Calculated properties

The reaction Zr-O + H2 → Zr-H + H-O of one molecule with one Zr-O bond in amorphous Zr2Al2O7 (at one 2.12 Å bond picked for a low transition state, with the attacked Zr bonded to 6 O, and the leaving O to 2 Al and 1 Zr at angles of 108° and 130° to the bond, with the molecule beside it, before it reacts) was studied in r2SCAN+rVV10 (remark: a learned potential made the glass), where its distance between the attacked Zr and the leaving O equals 2.12 Å, its Zr–H distance (attacked atom to the molecule's attacking atom) equals 2.44 Å, its d(H_attacking–H_transferred) equals 0.76 Å and its O···H distance (leaving atom to transferred atom) equals 2.30 Å.